Computed values

YF3 (010), top Y atom (originally bonded to 8 F) carrying 3 hfac (the surface has 3 F fewer), A = 1.66 nm² per surface cell / r²SCAN+rVV10 (remark: a state may be metastable; crowded by its periodic images) / Bader charge q of the yttrium atom 2.42 e / Σq_Bader over the ligands -2.43 e / displacement of the Y atom away from the surface 1.16 Å / length of the shortest bond between Y and a surface atom 2.21 Å / no. of Y-surface bonds left 3